According to GGA-PBE, a neutral Si-on-Cu antisite in HfZrCu2Si4 (P4mm) (32-atom cell, from the pure elements) has a formation energy of 0.10 eV.
At the GGA-PBE level, a neutral Hf monovacancy in HfSnTe4 (I-4) (-1.2% biaxial (001) strain, 30-atom supercell, elemental reference states) shows a formation energy of 2.09 eV.
According to PBE0@PBE, a two-dimensional (2D) nanosheet of Sb2Se2Te (R3m) (layer count 3) has a calculated smallest direct gap of 0.653 eV.
At the r²SCAN level, C5GePb2Si4 (Cm) (remark: doubtful: a reported test of magnetic order or of stability may not show what is said of it) shows a formation energy of 0.46 eV per atom.
At the DFT-LDA level, a substitutional Bi impurity at the Se site in cubic palladium diselenide (dopant: Bi, 12.5%) shows a density of states within about 0.4 eV of the Fermi level of 0.552 states/eV per atom.
According to MACE-MPA-0 (machine-learned potential), the (10-10) surface of FeSe (P63/mmc) (12.9 Å film) has a surface energy of 0.44 J/m².
At the SCAN level, a substitutional Ge impurity at the B site in AlBSb2 (P-4m2) (1 of 8 replaced) (remark: doubtful) shows a net spin moment of the cell of 0.426 μB and a largest spin moment on one atom of 0.039 μB.
According to PET-MAD-S 1.6+D3(BJ) (machine-learned potential), ordered Mg0.5Zn0.5O(11-20) surface (P3m1) (6.6 Å slab) has a surface energy of 1.56 J/m².
At the GGA-PBE level, BrFNa2(110) surface (P4/mmm) (5.6 Å slab) shows a mean distance to the nearest neighbour of 2.489 Å, a distance between the film's outermost nuclei of 3.575 Å and a shortest distance between two atoms of 2.178 Å.
At the GGA-PBE level, Ba substituting for Sr in Sr2HfO4 (Pbam) (1 in 8) shows a lattice constant a of 6.130 Å, a lattice constant b of 10.43 Å, a lattice constant c of 3.382 Å, a mean distance from the doped site to its 7 nearest neighbours of 2.703 Å and a change in volume per atom of 1.906 %.
At the PW91 level, rock-salt titanium nitride(110) surface (5.9 Å slab) (remark: doubtful: it includes the strain energy of another functional's geometry) shows a surface energy of 2.88 J/m².
According to GGA-PBEsol, Tl substituting for Pb in SrPbNb2O6 (Fm-3m) (1 in 4) has a density of states within about 0.4 eV of the Fermi level of 0.282 states/eV per atom.
At the GGA-PBE level, a substitutional Ta impurity at the Pb site (site 2 of 2) in BiLiO6Pb2 (R3) (1 of 6 replaced) shows a calculated widest gap near the Fermi level of 0.815 eV and a calculated gap between filled and empty levels of 0.000 eV.
At the GGA-PBE level, O4Sc2Zn (R3m) shows a mean electron effective mass of 0.47 electron masses.
According to GGA-PBEsol, Hf2V2CN3 (C2/m) has a density of states within about 0.2 eV of the Fermi level of 0.495 states/eV per atom.
According to HSE06+D3(BJ), the (101) facet of bismuth oxyselenide (Bi2O2Se) (I4/mmm) (11.1 Å slab) has a calculated band gap of 2.09 eV.